DFT results

cubic antiperovskite Ca3PbO(111) surface, terminated by a half-occupied layer of O, with Ca3Pb beneath, from the bulk band edges; DFT-HSE06; VBM depth below vacuum: 3.56 eV
B1 barium telluride(210) surface, terminated by a half-occupied layer of BaTe, with BaTe beneath, from the bulk band edges; DFT-HSE06; VBM depth below vacuum: 4.81 eV; vs measured: BaTe (cubic, Fm-3m): ionisation energy 4.8 eV (298 K, photoelectric threshold)
lithium hydrogen sulfate(011) surface (P21/c, #14), HO-terminated, with O beneath, from the bulk band edges; DFT-HSE06; VBM depth below vacuum: 9.11 eV
SbOF3 (P-1), (001) surface, ending in F over F, from the bulk band edges; DFT-HSE06; VBM depth below vacuum: 11.23 eV
C12H8Hg2I4N6(11-1) surface (P-1, #2), terminated by H (out of CH3), with CH2 (out of CH3), 2 C, CN, CH, NI (out of HgNI), C, N, N, C, HgN (out of HgNI) and I beneath, from the bulk band edges; r2SCAN+rVV10; VBM depth below vacuum: 5.93 eV
CoB2S4O16(10-1) surface (P21/c, #14), terminated by O (out of 3 O), with O, S, a half-occupied layer of O, O, S, BO, 2 O (out of 3 O) and Co beneath, from the bulk band edges; DFT-HSE06; VBM depth below vacuum: 10.25 eV
Ba4Fe3Se10 (P21/c), (001) surface, ending in Se over Ba, from the bulk band edges; DFT-HSE06; VBM depth below vacuum: 4.01 eV
InS (I4/mmm), (110) surface, ending in InS over InS, from the bulk band edges; DFT-r2SCAN; VBM depth below vacuum: 4.74 eV
Li2La2Ti3O10(101) surface (I4/mmm, #139), terminated by a half-occupied layer of O, with La beneath, from the bulk band edges; DFT-r2SCAN; VBM depth below vacuum: 5.67 eV
Al2SbAs(001) surface (P-4m2, #115), terminated by a half-occupied layer of Al, with As beneath, from the bulk band edges; DFT-HSE06; VBM depth below vacuum: 5.49 eV
InGa7Sb8(110) surface (F-43m, #216), Ga4Sb4-terminated, with InGa3Sb4 beneath, from the bulk band edges; r2SCAN+rVV10; VBM depth below vacuum: 4.66 eV
As2TeSe2(001) surface (C2/m, #12), As-terminated, with Se and Te beneath, from the bulk band edges; r2SCAN+rVV10; VBM depth below vacuum: 4.94 eV